MnCo<sub>3</sub>Ge<sub>2</sub> (manganese cobalt germanide) [P-3m1] by DFT-r2SCAN -> ε<sub>misfit</sub> on InP(001) (best simple lattice match) 3.8 %